First-principles data

With DFT-PBEsol, we obtain for In2AlAs2Sb (P3m1, no. 156) (1 GPa) a V/N of 28.0 Å^3/atom.
Calculations on ordered Ba0.5Ca0.5F2 (P4/mmm, no. 123) (biaxial ε_∥ = +3%, (001) plane) with WC yield a calculated bandgap energy of 6.25 eV.
With PBE+D3(BJ), we obtain for W2SeTe3 (P3m1) (-1.6% biaxial strain in the (0001) plane) a cell length a of 3.387 angstrom, a c-axis length of 13.59 angstrom, a crystallographic density D_x of 10.20 g cm⁻³, a mean nearest-neighbor separation of 2.656 angstrom, a shortest center-to-vertex distance in the W coordination polyhedron of 2.548 angstrom and a longest W–neighbour distance in the first coordination sphere of 2.717 angstrom.
With PET-OMat-S (machine-learned potential), we obtain for Co2PtNiSi4 (Pm) (at 6 GPa) a V/N of 12.4 Å^3/atom.
Calculations on WMo2VTe8 (Pmm2, no. 25) with r2SCAN+rVV10 (remark: doubtful) yield a DOS near E_F (about ±0.4 eV) of 0.292 states/eV per atom.
With DFT-PBEsol, we obtain for TlGaBi2 (P4/mmm, no. 123) (remark: doubtful: the k-mesh, or the interpolation on it, may be too coarse) a DOS near E_F (about ±0.2 eV) of 0.475 states/eV per atom and a Fermi-surface average of v_F of 7.023 10⁵ m/s.
Calculations on ordered W0.5Mo0.5 (R-3m, no. 166) (3 GPa) with DFT-PBEsol (remark: doubtful: the k-mesh, or the interpolation on it, may be too coarse) yield a DOS near E_F (about ±0.2 eV) of 0.772 states/eV per atom and a Fermi-surface average of v_F of 6.812 10⁵ m/s.
With DFT-PBEsol, we obtain for mullite-type Bi2Al4O9 (-2.25% biaxial strain in (001), no Poisson relaxation) (remark: doubtful) an E(ε) − E(0) of 11.63 meV per atom.